Compound	Symmetry	Case	Functional	Remark	Result	lab value
Cd5ZnS5Te	P3m1	-	MACE-MPA-0 (machine-learned potential)	-	V/N 26.8 Å3/atom	-
monoclinic CoNi2Ag3Pt6	Pm	-	EAM (force field)	without LO-TO splitting	top zone-centre optical mode 248 cm^-1	-
U3Sb4	I-43d	+2.4% biaxial strain in the (111) plane	MS1	-	magnetic moment per atom 0.94 μB per atom	unstrained U3Sb4 (Th3P4 type, I-43d): saturation moment per atom = 0.686 μB
rhombohedral MgCdSn2O6	R3	-	DFT-r2SCAN	-	me* 0.26 m_e	-